{"compound": "(100)-oriented tetragonal GaAl4N2P3 surface", "space_group": "No. 119", "system": "5.4 Å thick", "method": "HSE", "valence band maximum below the vacuum level [eV]": 4.64}
{"compound": "trigonal ordered In0.5Ga0.5Se", "space_group": "No. 156", "system": "2D sheet, 2-layer slab", "method": "rev-vdW-DF2", "valence band maximum below the vacuum level [eV]": 5.87}
{"compound": "(11-20)-oriented rhombohedral LiVSe2 surface", "space_group": "No. 160", "system": "10.1 Å thick", "method": "SCAN+rVV10", "valence band maximum below the vacuum level [eV]": 4.97}
{"compound": "(11-20)-oriented trigonal K3Cl2I surface", "space_group": "No. 164", "system": "6.9 Å thick", "method": "GGA-PBEsol", "valence band maximum below the vacuum level [eV]": 5.20}
{"compound": "(101)-oriented tetragonal Cu2ZrF8 surface", "space_group": "No. 97", "system": "4.7 Å thick", "method": "HSE", "valence band maximum below the vacuum level [eV]": 9.21}
{"compound": "monoclinic InGa2TeSe2", "space_group": "No. 8", "system": "2D sheet, 1 monolayer", "method": "rVV10", "remark": "doubtful", "valence band maximum below the vacuum level [eV]": 5.38}
{"compound": "CsRb4Br5", "space_group": "Immm", "system": "(100) surface, 9.8 Å film", "method": "LDA", "valence band maximum below the vacuum level [eV]": 5.61}
{"compound": "(010)-oriented monoclinic Sr4O3F2 surface", "space_group": "No. 12", "system": "5.4 Å thick", "method": "HSE", "valence band maximum below the vacuum level [eV]": 3.89}
{"compound": "Po2Bi2S", "space_group": "R-3m", "system": "sheet, 1 layer", "method": "HSEsol", "valence band maximum below the vacuum level [eV]": 5.29}
{"compound": "(11-20)-oriented rhombohedral GeHfO3 surface", "space_group": "No. 160", "system": "11.5 Å thick", "method": "r2SCAN+D3(BJ)", "valence band maximum below the vacuum level [eV]": 5.92}
{"compound": "(11-20)-oriented rhombohedral ordered Ga0.25Al0.75P0.25Sb0.75 surface", "space_group": "No. 160", "system": "4.2 Å thick", "method": "HSE", "valence band maximum below the vacuum level [eV]": 5.73}
{"compound": "ZnSe", "space_group": "P42/mnm", "system": "(101) surface, 10.4 Å film", "method": "HSEsol", "valence band maximum below the vacuum level [eV]": 6.40, "measured": "ZnSe (F-43m): ionisation energy 6.7 eV (approximate value)"}